With DD-PBE0 on HSE06 geometries, we obtain for a nitrogen substitutional on carbon next to a sulfur substitutional on carbon in 4H-SiC (space group P63mc) (4H polytype, charge 0, spin 1/2, on the hexagonal site of C and the quasi-cubic site of C, about Cs symmetry, nucleus: Si with 4 C at 1.88 to 1.90 Å, 2.75 Å from the atom with the most spin, mean of 2 alike) (remark: probably depends on the cell's size; the isotropic part lacks core polarization) a ²⁹Si isotropic hyperfine coupling constant of -10.0 MHz and an anisotropic HF interaction constant b for ²⁹Si (defined by A∥ = a + 2b) of -1.95 MHz.